First-principles data

r²SCAN predicts that the Sr2YInS5(100) surface (Cmc21) (terminated by half a plane of Sr2YInS5 over Sr2YInS5, from the bulk band edges) has an ionization potential of 5.36 eV.

HSE06 gives interstitial Mo in ZnTe (F-43m) an emission width at 300 K (hole capture at charge 0) of 0.26 eV.

In experiments on WO3 (P21/c), the electron affinity is 6.4 eV. HSE06 predicts that the WO3(001) surface (Pbcm) (terminated by half a plane of O over WO2, from the bulk band edges) has an electron affinity of 5.85 eV.

HSE06 predicts that the Pr2Ti2O5S2(107) surface (I4/mmm) (terminated by S over PrO, Ti, S, O, O, O, PrO and Ti, from the bulk band edges) (remark: 4f levels left out) has an electron affinity of 5.00 eV.